DFT results

Compound & Symmetry & Functional & Result \\
\hline
Mg$_{3}$ZnZr$_{4}$Rh$_{4}$ & I4mm & MACE-MPA-0 (machine-learned potential) & G$_{H}$ 45.99 GPa; VRH Young's modulus 118.3 GPa; maximum zone-centre phonon frequency ω$_{max}$ of the modelled cell 279.8 1/cm; MgZrRh–ZnZrRh mixing energy (P4/nmm endmembers as reference) -5.936 meV/atom; ν$_{H}$ 0.286; longitudinal wave speed c$_{L}$ in a polycrystal 4.646 km/s \\
Cd$_{4}$ZnS$_{2}$Se$_{3}$ & Imm2 & Stillinger-Weber (force field) & G$_{H}$ 34.82 GPa; VRH Young's modulus 87.65 GPa; ν$_{H}$ 0.259; longitudinal wave speed c$_{L}$ in a polycrystal 4.484 km/s; polycrystalline transverse sound velocity 2.558 km/s; Debye characteristic temperature from elastic data 287.7 K \\
Cs$_{3}$AsS$_{3}$ & R3m & PET-MAD-S 1.6+D3(BJ) (machine-learned potential) & G$_{H}$ 8.14 GPa; VRH Young's modulus 20.97 GPa; second-order elastic constant C$_{11}$ 23.20 GPa; second-order elastic constant C$_{12}$ 7.21 GPa; second-order elastic constant C$_{13}$ 13.69 GPa; second-order elastic constant C$_{33}$ 45.35 GPa \\
Sc$_{4}$HfAg & P4/mmm & PET-OMat-S (machine-learned potential) & G$_{H}$ 27.18 GPa; VRH Young's modulus 71.56 GPa; second-order elastic constant C$_{11}$ 99.24 GPa; second-order elastic constant C$_{12}$ 38.92 GPa; second-order elastic constant C$_{13}$ 55.60 GPa; second-order elastic constant C$_{33}$ 86.06 GPa \\